Relaxed structures from a DFT study of the reaction O-Sn(NMe2)(OH)2* + H2O → O-Sn(OH)3* + HNMe2 (co-reactant's ligand exchange; following O-H* + Sn(NMe2)4 → O-Sn(NMe2)3* + HNMe2 and then O-Sn(NMe2)3* + H2O → O-Sn(NMe2)2(OH)* + HNMe2 and then O-Sn(NMe2)2(OH)* + H2O → O-Sn(NMe2)(OH)2* + HNMe2; the grafted Sn is bonded to one O of the surface) on α-cristobalite SiO2(101) with 4.9 single silanols per nm²

They can include metastable forms, forms that only their symmetry keeps from distorting, and reference structures, such as a clean host or a free molecule. Many lattices were held, and may come from another functional. Learned potentials proposed many of the starting structures, and made any amorphous part.

A slab (2 C, 23 H, 1 N, 66 O, 32 Si and 1 Sn atoms), relaxed in r2SCAN+rVV10 with the first 40 atoms held:
125
Lattice="12.8567 0 0 -2.0524 12.6918 0 0 0 25" pbc="T T F"
H 7.08 2.814 6
H 3.353 5.987 6
H -0.375 9.16 6
H 8.755 12.333 6
H 1.73 0.184 6.474
H 10.859 3.357 6.474
H 7.132 6.53 6.474
H 3.405 9.703 6.474
O 5.86 1.102 7.332
O 2.133 4.275 7.332
O 11.262 7.448 7.332
O 7.535 10.621 7.332
Si 6.589 2.542 7.355
Si 2.862 5.715 7.355
Si -0.866 8.888 7.355
Si 8.264 12.061 7.355
Si 2.254 0.294 7.843
O 9.266 0.518 7.774
Si 11.383 3.467 7.843
O 5.539 3.691 7.774
Si 7.656 6.64 7.843
O 1.812 6.864 7.774
Si 3.929 9.813 7.843
O 10.942 10.037 7.774
O 0 2.816 7.898
O 9.129 5.989 7.898
O 5.402 9.162 7.898
O 1.675 12.335 7.898
Si 5.232 0.017 8.345
O 2.383 1.84 8.29
Si 1.505 3.19 8.345
O 11.512 5.013 8.29
Si 10.634 6.363 8.345
O 7.785 8.186 8.29
Si 6.907 9.536 8.345
O 4.058 11.358 8.29
O 7.806 2.577 8.414
O 4.078 5.75 8.414
O 0.351 8.923 8.414
O 9.48 12.096 8.414
Si 9.112 1.722 8.847
Si 10.771 11.236 8.845
O 10.41 2.681 8.864
Si 5.379 4.892 8.855
O 6.68 5.85 8.865
Si 1.647 8.065 8.851
O 2.955 9.016 8.87
O -0.772 12.182 8.87
O 5.265 0.627 9.843
O 1.557 3.823 9.827
O 10.695 7.019 9.814
O 6.896 10.156 9.843
O 8.968 1.143 10.345
O 1.424 7.487 10.344
O 10.475 10.653 10.32
O 5.202 4.315 10.354
O 0.213 2.056 11.221
O 9.25 5.307 11.165
Si 10.036 6.719 11.247
Si 4.655 0.34 11.311
Si 0.936 3.505 11.277
O 5.549 8.483 11.35
Si 6.327 9.906 11.333
O 1.859 11.591 11.269
O -0.13 4.664 11.642
O 9.005 7.899 11.613
O 3.617 1.518 11.69
O -0.296 10.107 11.782
Si 11.091 10.772 11.807
O 5.323 11.091 11.772
Si 9.497 1.372 11.859
Si 5.715 4.483 11.883
Si 1.94 7.625 11.869
O 3.422 7.008 12.012
O 10.958 0.731 12.102
O 7.203 3.887 12.08
O 9.626 2.939 12.231
Si 8.744 4.285 12.323
O 5.809 6.043 12.306
O 2.053 9.172 12.342
Si 1.174 10.537 12.293
O -1.602 12.316 12.257
O 5.827 0.37 12.426
Si 12.52 1.031 12.359
O 2.1 3.538 12.398
O 11.199 6.699 12.372
Si 4.938 7.399 12.388
O 7.541 9.924 12.401
O 8.434 0.645 12.817
Si 3.415 2.681 12.807
O 4.705 3.661 12.837
Si -0.356 5.82 12.753
O 0.929 6.8 12.83
Si 8.825 9.017 12.771
O 10.132 9.974 12.84
Si 5.149 12.301 12.842
O 1.063 11.2 13.749
O -0.094 1.703 13.826
O 8.949 5.007 13.776
O 4.937 8.011 13.902
H 0.823 1.69 14.145
H 9.847 4.95 14.136
O -0.725 5.137 14.187
H 8.721 7.352 14.249
O 8.511 8.294 14.192
O 3.068 2.066 14.263
H 5.796 8.174 14.312
H -0.351 4.266 14.363
O 5.062 11.837 14.384
H 3.719 1.503 14.738
H 4.625 11.01 14.693
H 3.49 9.193 14.947
H 5.63 0.277 15.333
H -1.053 11.106 15.439
O 3.521 10.005 15.477
Sn 1.922 11.163 15.492
O 4.712 0.299 15.658
C -0.846 11.097 16.511
N 0.5 10.593 16.773
H -1.014 12.109 16.912
H -1.57 10.424 16.985
C 0.836 10.572 18.191
H 1.845 10.178 18.342
H 0.138 9.903 18.709
H 0.77 11.561 18.669

A slab (18 H, 67 O, 32 Si and 1 Sn atoms), relaxed in r2SCAN+rVV10 with the first 40 atoms held:
118
Lattice="12.8567 0 0 -2.0524 12.6918 0 0 0 25" pbc="T T F"
H 7.08 2.814 6
H 3.353 5.987 6
H -0.375 9.16 6
H 8.755 12.333 6
H 1.73 0.184 6.474
H 10.859 3.357 6.474
H 7.132 6.53 6.474
H 3.405 9.703 6.474
O 5.86 1.102 7.332
O 2.133 4.275 7.332
O 11.262 7.448 7.332
O 7.535 10.621 7.332
Si 6.589 2.542 7.355
Si 2.862 5.715 7.355
Si -0.866 8.888 7.355
Si 8.264 12.061 7.355
Si 2.254 0.294 7.843
O 9.266 0.518 7.774
Si 11.383 3.467 7.843
O 5.539 3.691 7.774
Si 7.656 6.64 7.843
O 1.812 6.864 7.774
Si 3.929 9.813 7.843
O 10.942 10.037 7.774
O 0 2.816 7.898
O 9.129 5.989 7.898
O 5.402 9.162 7.898
O 1.675 12.335 7.898
Si 5.232 0.017 8.345
O 2.383 1.84 8.29
Si 1.505 3.19 8.345
O 11.512 5.013 8.29
Si 10.634 6.363 8.345
O 7.785 8.186 8.29
Si 6.907 9.536 8.345
O 4.058 11.358 8.29
O 7.806 2.577 8.414
O 4.078 5.75 8.414
O 0.351 8.923 8.414
O 9.48 12.096 8.414
Si 9.108 1.721 8.852
O 10.409 2.677 8.865
Si 5.379 4.893 8.852
O 6.679 5.852 8.865
Si 1.65 8.065 8.851
O 2.955 9.019 8.867
Si 10.78 11.237 8.854
O -0.774 12.192 8.866
O 5.229 0.646 9.831
O 1.533 3.836 9.822
O 10.663 7.017 9.818
O 6.915 10.178 9.829
O 5.199 4.316 10.349
O 1.444 7.476 10.341
O 10.575 10.654 10.347
O 8.936 1.15 10.357
O 0.104 2.153 11.236
O 9.191 5.355 11.212
Si 4.556 0.435 11.283
Si 0.869 3.583 11.266
Si 9.983 6.768 11.253
O 5.442 8.548 11.263
Si 6.255 9.948 11.278
O 1.736 11.703 11.306
O 3.566 1.66 11.617
O -0.17 4.781 11.589
O 8.962 7.974 11.585
O 5.257 11.172 11.632
Si 9.433 1.385 11.882
Si 5.676 4.538 11.882
Si 1.922 7.683 11.873
Si 11.075 10.847 11.878
O 10.894 0.765 12.15
O 7.148 3.93 12.138
O 3.394 7.057 12.103
O -0.317 10.209 12.087
O 5.802 6.114 12.236
O 2.066 9.245 12.249
O 9.54 2.951 12.251
O -1.653 12.412 12.255
O 5.75 0.477 12.384
Si 12.454 1.113 12.381
O 2.017 3.626 12.401
Si 8.693 4.321 12.365
O 11.138 6.775 12.386
Si 4.929 7.463 12.358
O 7.416 9.955 12.405
Si 1.217 10.618 12.408
Si -0.399 5.904 12.736
Si 8.741 9.084 12.746
Si 5.032 12.346 12.719
O 8.37 0.613 12.836
Si 3.346 2.778 12.785
O 4.621 3.779 12.837
O 0.873 6.9 12.827
O 10.014 10.076 12.834
O -0.154 1.793 13.84
O 8.929 5.021 13.819
O 5.1 8.117 13.849
O 1.416 11.221 13.875
H 0.752 1.734 14.182
O 3.017 2.104 14.21
H 9.835 4.968 14.16
O -0.758 5.183 14.153
H 5.994 8.088 14.22
O 8.388 8.35 14.157
O 4.684 11.666 14.187
H -0.35 4.328 14.333
H 8.752 7.468 14.303
H 5.259 10.973 14.533
H 3.703 1.55 14.66
H 3.909 9.198 15.011
Sn 2.602 11.339 15.429
O 4.861 0.623 15.521
O 3.64 9.715 15.789
H 4.664 0.875 16.433
O 1.54 11.3 17.081
H 1.604 10.439 17.509

A slab (18 H, 67 O, 32 Si and 1 Sn atoms), relaxed in r2SCAN+rVV10 with the first 40 atoms held:
118
Lattice="12.8567 0 0 -2.0524 12.6918 0 0 0 25" pbc="T T F"
H 7.08 2.814 6
H 3.353 5.987 6
H -0.375 9.16 6
H 8.755 12.333 6
H 1.73 0.184 6.474
H 10.859 3.357 6.474
H 7.132 6.53 6.474
H 3.405 9.703 6.474
O 5.86 1.102 7.332
O 2.133 4.275 7.332
O 11.262 7.448 7.332
O 7.535 10.621 7.332
Si 6.589 2.542 7.355
Si 2.862 5.715 7.355
Si -0.866 8.888 7.355
Si 8.264 12.061 7.355
Si 2.254 0.294 7.843
O 9.266 0.518 7.774
Si 11.383 3.467 7.843
O 5.539 3.691 7.774
Si 7.656 6.64 7.843
O 1.812 6.864 7.774
Si 3.929 9.813 7.843
O 10.942 10.037 7.774
O 0 2.816 7.898
O 9.129 5.989 7.898
O 5.402 9.162 7.898
O 1.675 12.335 7.898
Si 5.232 0.017 8.345
O 2.383 1.84 8.29
Si 1.505 3.19 8.345
O 11.512 5.013 8.29
Si 10.634 6.363 8.345
O 7.785 8.186 8.29
Si 6.907 9.536 8.345
O 4.058 11.358 8.29
O 7.806 2.577 8.414
O 4.078 5.75 8.414
O 0.351 8.923 8.414
O 9.48 12.096 8.414
Si 9.112 1.722 8.846
Si 10.771 11.236 8.846
O 10.409 2.681 8.863
Si 5.379 4.892 8.854
O 6.679 5.851 8.865
Si 1.648 8.066 8.851
O 2.956 9.017 8.87
O -0.772 12.181 8.87
O 5.258 0.616 9.848
O 1.559 3.829 9.824
O 10.696 7.021 9.812
O 6.896 10.158 9.842
O 8.967 1.143 10.343
O 1.425 7.489 10.345
O 10.477 10.653 10.321
O 5.204 4.313 10.354
O 0.225 2.058 11.217
O 9.247 5.314 11.165
Si 10.036 6.724 11.246
Si 4.659 0.349 11.324
Si 0.94 3.51 11.275
O 5.541 8.492 11.347
Si 6.325 9.911 11.332
O 1.857 11.602 11.325
O -0.131 4.665 11.639
O 9.007 7.906 11.61
O 3.625 1.533 11.694
O -0.3 10.105 11.787
Si 11.088 10.775 11.81
O 5.324 11.1 11.77
Si 9.506 1.378 11.853
Si 5.721 4.488 11.881
Si 1.941 7.623 11.87
O 3.425 7.007 12.01
O 10.966 0.735 12.089
O 7.207 3.888 12.079
O 9.635 2.945 12.221
Si 8.748 4.289 12.322
O 5.819 6.049 12.295
O 2.052 9.168 12.348
Si 1.164 10.527 12.318
O -1.596 12.32 12.254
O 5.839 0.387 12.43
Si 12.526 1.036 12.355
O 2.104 3.553 12.395
O 11.2 6.704 12.369
Si 4.941 7.4 12.383
O 7.537 9.927 12.4
O 8.446 0.653 12.816
Si 3.418 2.698 12.809
O 4.708 3.676 12.841
Si -0.358 5.819 12.751
O 0.931 6.797 12.829
Si 8.822 9.021 12.771
O 10.127 9.979 12.841
Si 5.161 12.312 12.838
O -0.095 1.715 13.818
O 8.952 5.006 13.775
O 1.022 11.14 13.8
O 4.942 8.008 13.9
H 9.846 4.942 14.143
H 0.813 1.688 14.156
O -0.733 5.14 14.183
O 8.5 8.296 14.188
O 3.069 2.082 14.263
H 8.734 7.362 14.262
H 5.801 8.145 14.32
H -0.349 4.276 14.375
O 5.067 11.849 14.381
H 3.723 1.536 14.747
H 4.681 10.998 14.687
H 3.533 9.175 14.927
H 5.666 0.302 15.336
O 3.567 9.982 15.466
Sn 2.006 11.173 15.474
O 4.744 0.307 15.65
H -0.143 10.691 16.568
O 0.758 10.775 16.903

A slab (18 H, 67 O, 32 Si and 1 Sn atoms), relaxed in r2SCAN+rVV10 with the first 40 atoms held:
118
Lattice="12.8567 0 0 -2.0524 12.6918 0 0 0 25" pbc="T T F"
H 7.08 2.814 6
H 3.353 5.987 6
H -0.375 9.16 6
H 8.755 12.333 6
H 1.73 0.184 6.474
H 10.859 3.357 6.474
H 7.132 6.53 6.474
H 3.405 9.703 6.474
O 5.86 1.102 7.332
O 2.133 4.275 7.332
O 11.262 7.448 7.332
O 7.535 10.621 7.332
Si 6.589 2.542 7.355
Si 2.862 5.715 7.355
Si -0.866 8.888 7.355
Si 8.264 12.061 7.355
Si 2.254 0.294 7.843
O 9.266 0.518 7.774
Si 11.383 3.467 7.843
O 5.539 3.691 7.774
Si 7.656 6.64 7.843
O 1.812 6.864 7.774
Si 3.929 9.813 7.843
O 10.942 10.037 7.774
O 0 2.816 7.898
O 9.129 5.989 7.898
O 5.402 9.162 7.898
O 1.675 12.335 7.898
Si 5.232 0.017 8.345
O 2.383 1.84 8.29
Si 1.505 3.19 8.345
O 11.512 5.013 8.29
Si 10.634 6.363 8.345
O 7.785 8.186 8.29
Si 6.907 9.536 8.345
O 4.058 11.358 8.29
O 7.806 2.577 8.414
O 4.078 5.75 8.414
O 0.351 8.923 8.414
O 9.48 12.096 8.414
Si 9.112 1.722 8.845
Si 10.772 11.236 8.848
O 10.41 2.68 8.863
Si 5.379 4.892 8.854
O 6.679 5.851 8.865
Si 1.648 8.066 8.851
O 2.955 9.017 8.87
O -0.771 12.182 8.87
O 1.562 3.829 9.824
O 10.695 7.02 9.813
O 6.896 10.163 9.839
O 5.252 0.609 9.851
O 8.961 1.144 10.342
O 1.427 7.489 10.345
O 10.486 10.659 10.326
O 5.204 4.312 10.352
O 0.223 2.059 11.211
O 9.241 5.318 11.167
Si 10.033 6.727 11.247
Si 4.654 0.354 11.33
Si 0.937 3.512 11.272
O 5.527 8.496 11.329
Si 6.317 9.913 11.325
O 1.848 11.61 11.351
O -0.136 4.668 11.628
O 9.006 7.912 11.609
O 3.626 1.544 11.694
O -0.304 10.111 11.815
Si 11.084 10.781 11.822
O 5.317 11.104 11.762
Si 9.503 1.38 11.85
Si 5.72 4.493 11.878
Si 1.939 7.622 11.872
O 3.423 7.007 12.016
O 10.963 0.737 12.081
O 7.204 3.89 12.082
O 9.631 2.947 12.219
Si 8.745 4.291 12.323
O 5.822 6.057 12.282
O 2.052 9.167 12.35
Si 1.163 10.526 12.341
O -1.6 12.327 12.264
O 5.839 0.396 12.432
Si 12.521 1.042 12.353
O 2.098 3.557 12.395
O 11.196 6.703 12.371
Si 4.941 7.405 12.374
O 7.522 9.924 12.399
Si -0.362 5.816 12.748
O 8.446 0.652 12.816
Si 3.416 2.709 12.809
O 4.703 3.692 12.841
O 0.926 6.795 12.827
Si 8.811 9.024 12.771
O 10.11 9.988 12.841
Si 5.159 12.314 12.832
O -0.112 1.737 13.811
O 8.951 5.003 13.778
O 1.034 11.121 13.831
O 4.959 8.02 13.887
H 9.848 4.943 14.141
H 0.785 1.682 14.172
O -0.73 5.121 14.175
O 8.475 8.297 14.184
O 3.076 2.093 14.266
H -0.374 4.237 14.333
H 8.736 7.371 14.27
H 5.823 8.156 14.297
O 5.065 11.847 14.375
H 3.743 1.558 14.744
H 4.689 10.991 14.676
H 3.513 9.189 14.895
H 5.699 0.332 15.314
O 3.558 9.973 15.466
Sn 2.029 11.211 15.485
O 4.782 0.347 15.645
O 0.751 10.888 16.907
H 0.982 11.361 17.715

A slab (18 H, 67 O, 32 Si and 1 Sn atoms), relaxed in r2SCAN+rVV10 with the first 40 atoms held:
118
Lattice="12.8567 0 0 -2.0524 12.6918 0 0 0 25" pbc="T T F"
H 7.08 2.814 6
H 3.353 5.987 6
H -0.375 9.16 6
H 8.755 12.333 6
H 1.73 0.184 6.474
H 10.859 3.357 6.474
H 7.132 6.53 6.474
H 3.405 9.703 6.474
O 5.86 1.102 7.332
O 2.133 4.275 7.332
O 11.262 7.448 7.332
O 7.535 10.621 7.332
Si 6.589 2.542 7.355
Si 2.862 5.715 7.355
Si -0.866 8.888 7.355
Si 8.264 12.061 7.355
Si 2.254 0.294 7.843
O 9.266 0.518 7.774
Si 11.383 3.467 7.843
O 5.539 3.691 7.774
Si 7.656 6.64 7.843
O 1.812 6.864 7.774
Si 3.929 9.813 7.843
O 10.942 10.037 7.774
O 0 2.816 7.898
O 9.129 5.989 7.898
O 5.402 9.162 7.898
O 1.675 12.335 7.898
Si 5.232 0.017 8.345
O 2.383 1.84 8.29
Si 1.505 3.19 8.345
O 11.512 5.013 8.29
Si 10.634 6.363 8.345
O 7.785 8.186 8.29
Si 6.907 9.536 8.345
O 4.058 11.358 8.29
O 7.806 2.577 8.414
O 4.078 5.75 8.414
O 0.351 8.923 8.414
O 9.48 12.096 8.414
Si 9.112 1.722 8.846
Si 10.772 11.236 8.846
O 10.41 2.681 8.864
Si 5.379 4.892 8.854
O 6.679 5.851 8.866
Si 1.648 8.066 8.85
O 2.956 9.017 8.871
O -0.772 12.182 8.871
O 5.258 0.616 9.848
O 1.558 3.829 9.825
O 10.696 7.021 9.813
O 6.896 10.16 9.841
O 8.966 1.139 10.341
O 1.428 7.488 10.344
O 10.483 10.65 10.32
O 5.201 4.313 10.353
O 0.231 2.059 11.221
O 9.254 5.312 11.168
Si 10.04 6.723 11.249
Si 4.664 0.35 11.326
Si 0.944 3.512 11.279
O 5.552 8.489 11.349
Si 6.331 9.91 11.332
O 1.865 11.604 11.334
O -0.126 4.666 11.649
O 9.011 7.904 11.618
O 3.629 1.533 11.697
Si 9.512 1.372 11.849
O -0.289 10.104 11.788
Si 11.099 10.773 11.807
O 5.326 11.096 11.774
Si 5.726 4.485 11.878
Si 1.95 7.622 11.867
O 3.433 7.004 12.003
O 10.973 0.727 12.078
O 7.212 3.881 12.065
O 9.641 2.939 12.215
O -1.585 12.318 12.247
Si 8.751 4.281 12.318
O 5.827 6.046 12.294
O 2.066 9.168 12.344
Si 1.174 10.524 12.324
O 5.85 0.394 12.427
Si 12.532 1.031 12.353
O 2.112 3.554 12.396
O 11.206 6.705 12.371
Si 4.949 7.396 12.382
O 7.547 9.933 12.396
O 8.457 0.645 12.817
Si 3.424 2.698 12.811
O 4.716 3.675 12.842
Si -0.351 5.825 12.757
O 0.94 6.8 12.829
Si 8.829 9.026 12.772
O 10.137 9.979 12.84
Si 5.166 12.312 12.838
O -0.098 1.698 13.822
O 8.947 4.989 13.776
O 1.033 11.126 13.809
O 4.946 8.001 13.9
H 0.81 1.678 14.159
H 9.837 4.917 14.152
O -0.724 5.161 14.197
O 8.503 8.313 14.195
O 3.076 2.085 14.267
H 8.75 7.384 14.282
H 5.803 8.132 14.324
H -0.304 4.323 14.421
O 5.067 11.852 14.382
H 3.73 1.536 14.749
H 4.69 10.997 14.687
H 3.538 9.171 14.934
H 5.675 0.294 15.336
O 3.576 9.974 15.478
Sn 2.016 11.168 15.486
O 4.754 0.303 15.653
H -0.135 10.678 16.57
O 0.761 10.782 16.912

A slab (18 H, 67 O, 32 Si and 1 Sn atoms), relaxed in r2SCAN+rVV10 with the first 40 atoms held:
118
Lattice="12.8567 0 0 -2.0524 12.6918 0 0 0 25" pbc="T T F"
H 7.08 2.814 6
H 3.353 5.987 6
H -0.375 9.16 6
H 8.755 12.333 6
H 1.73 0.184 6.474
H 10.859 3.357 6.474
H 7.132 6.53 6.474
H 3.405 9.703 6.474
O 5.86 1.102 7.332
O 2.133 4.275 7.332
O 11.262 7.448 7.332
O 7.535 10.621 7.332
Si 6.589 2.542 7.355
Si 2.862 5.715 7.355
Si -0.866 8.888 7.355
Si 8.264 12.061 7.355
Si 2.254 0.294 7.843
O 9.266 0.518 7.774
Si 11.383 3.467 7.843
O 5.539 3.691 7.774
Si 7.656 6.64 7.843
O 1.812 6.864 7.774
Si 3.929 9.813 7.843
O 10.942 10.037 7.774
O 0 2.816 7.898
O 9.129 5.989 7.898
O 5.402 9.162 7.898
O 1.675 12.335 7.898
Si 5.232 0.017 8.345
O 2.383 1.84 8.29
Si 1.505 3.19 8.345
O 11.512 5.013 8.29
Si 10.634 6.363 8.345
O 7.785 8.186 8.29
Si 6.907 9.536 8.345
O 4.058 11.358 8.29
O 7.806 2.577 8.414
O 4.078 5.75 8.414
O 0.351 8.923 8.414
O 9.48 12.096 8.414
Si 9.112 1.723 8.845
Si 10.772 11.237 8.847
O 10.41 2.681 8.864
Si 5.379 4.892 8.854
O 6.679 5.851 8.865
Si 1.647 8.065 8.851
O 2.955 9.017 8.87
O -0.772 12.182 8.87
O 1.562 3.828 9.824
O 10.693 7.02 9.814
O 6.895 10.162 9.84
O 5.255 0.611 9.85
O 8.962 1.142 10.341
O 1.427 7.489 10.346
O 10.483 10.658 10.325
O 5.205 4.311 10.352
O 0.223 2.058 11.214
O 9.242 5.317 11.168
Si 10.034 6.726 11.249
Si 4.656 0.351 11.328
Si 0.938 3.51 11.274
O 5.533 8.496 11.338
Si 6.32 9.913 11.327
O 1.853 11.607 11.343
O -0.134 4.666 11.631
O 9.007 7.91 11.613
O 3.626 1.54 11.695
Si 9.505 1.377 11.849
O -0.301 10.109 11.803
Si 11.087 10.78 11.818
O 5.319 11.104 11.765
Si 5.722 4.49 11.879
Si 1.94 7.621 11.872
O 3.425 7.007 12.017
O 10.964 0.733 12.079
O 7.206 3.886 12.08
O 9.635 2.945 12.213
Si 8.747 4.287 12.322
O 5.823 6.054 12.285
Si 1.164 10.525 12.333
O -1.596 12.325 12.261
O 5.838 0.393 12.433
Si 12.522 1.039 12.353
O 2.1 3.553 12.397
O 11.198 6.701 12.372
Si 4.943 7.402 12.378
O 2.053 9.167 12.35
O 7.529 9.929 12.398
Si -0.359 5.815 12.75
O 8.446 0.654 12.815
Si 3.417 2.704 12.81
O 4.705 3.686 12.841
O 0.929 6.795 12.829
Si 8.815 9.027 12.772
O 10.118 9.986 12.841
Si 5.16 12.315 12.834
O -0.112 1.728 13.815
O 8.954 4.995 13.779
O 1.028 11.126 13.82
O 4.958 8.011 13.895
H 9.851 4.936 14.14
H 0.784 1.671 14.177
O -0.726 5.123 14.178
O 8.477 8.305 14.187
O 3.078 2.09 14.267
H -0.365 4.242 14.34
H 8.745 7.383 14.281
H 5.821 8.145 14.306
O 5.068 11.849 14.378
H 3.74 1.55 14.746
H 4.689 10.993 14.68
H 3.537 9.179 14.903
H 5.692 0.31 15.324
O 3.57 9.973 15.462
Sn 2.022 11.19 15.474
O 4.775 0.323 15.651
O 0.709 10.841 16.857
H 1.043 11.021 17.743
